HSE06 (relaxed in HSE06) + transition-state theory with r²SCAN prefactors run on amorphous InGaZnO4 with an O vacancy, quenched at a rate of 3 K/ps, averaged over samples (remark: a learned potential made the glass; not checked against measurements) finished: log₁₀(D / cm² s⁻¹) in charge state +2 at 100 °C = -22.2, log₁₀(D / cm² s⁻¹) in charge state +2 at 200 °C = -17.7, log₁₀(D / cm² s⁻¹) in charge state +2 at 300 °C = -14.7, log₁₀(D / cm² s⁻¹) in charge state +2 at 400 °C = -12.7